{"compound": "trigonal Y2O2S", "method": "a calculation of effective masses (r2SCAN on HSE06's structure, without spin-orbit coupling)", "hole effective mass in the lightest direction [m₀]": 0.79, "effective hole mass m_h* along the direction of largest mass [m₀]": 6.37, "separation ΔE between the top valence band and the next lower band at the hole band edge [eV]": 0.00, "minimum same-k energy spacing from the lowest conduction band to the next near the conduction band minimum in r²SCAN [eV]": 2.06, "closest approach in energy of the top valence band to the next lower band around the VBM [eV]": 0.00}